Calculated properties

PET-OMat-S (machine-learned potential) gives Cu2AlGaO4 [Imm2] (+1% biaxial strain in the (001) plane) an E(ε) − E(0) of 2.674 meV per atom and an average in-plane stress (σxx + σyy)/2 (tensile > 0) of 3.834 GPa.